Calculated properties

[DFT-r2SCAN] reduced-density amorphous InGaZnO₄ (ρ = 5.24 g cm⁻³), O atom (bonded to 2 Ga and 1 Zn at 1.81 to 1.97 Å), defect-free, quenched sample 3 (remark: such values missed their lab check; a learned potential made the glass): nuclear quadrupole coupling constant C_Q of ¹⁷O = 5.18 MHz, η (EFG) = 0.83
[HSE06 on r2SCAN geometries] amorphous In-Ga oxide (In:Ga = 1:2), O atom (bonded to 3 Ga; 1.74 Å from the defect) at an O vacancy (charge 0; the missing O was bonded to 1 In and 2 Ga; nearest metals Ga at 1.4 Å, Ga at 2.0 Å, In at 2.1 Å, Ga at 3.4 Å and Ga at 3.4 Å) (remark: such values missed their lab check; a learned potential made the glass): nuclear quadrupole coupling constant C_Q of ¹⁷O = 5.09 MHz
[HSE06 on r2SCAN geometries] amorphous indium gallium zinc oxide with an atomic ratio of In:Ga:Zn = 3:1:2, O atom (bonded to 1 In, 2 Ga and 1 Zn; 3.51 Å from the defect) at an O vacancy holding two H (charge +2; as one H on metal and a hydroxyl; the missing O was bonded to 2 In and 1 Ga; nearest metals In at 2.1 Å, In at 2.4 Å, Ga at 2.4 Å, Ga at 3.2 Å and Zn at 3.5 Å) (remark: such values missed their lab check; a learned potential made the glass): nuclear quadrupole coupling constant C_Q of ¹⁷O = -2.37 MHz
[LAK on r2SCAN geometries] amorphous indium gallium zinc oxide with an atomic ratio of In:Ga:Zn = 5:1:6, O atom (bonded to 2 In and 1 Zn; to 2 In and 2 Zn without the defect; 1.79 Å from the defect) at an O vacancy (charge +2; the missing O was bonded to 2 In and 2 Zn; nearest metals In at 2.5 Å, Zn at 2.6 Å, Zn at 2.6 Å, Zn at 2.6 Å and In at 2.7 Å) (remark: such values missed their lab check; a learned potential made the glass): nuclear quadrupole coupling constant C_Q of ¹⁷O = 3.11 MHz
[DFT-r2SCAN] amorphous indium zinc oxide with an atomic In:Zn ratio of 1:2, O atom (bonded to 1 In and 3 Zn; 3.30 Å from the defect) at an O vacancy (charge 0; the missing O was bonded to 2 In and 3 Zn; nearest metals Zn at 2.0 Å, In at 2.0 Å, Zn at 2.1 Å, In at 2.2 Å and Zn at 2.5 Å) (remark: such values missed their lab check; a learned potential made the glass; it may ionize in a larger cell): nuclear quadrupole coupling constant C_Q of ¹⁷O = 4.12 MHz, η (EFG) = 0.34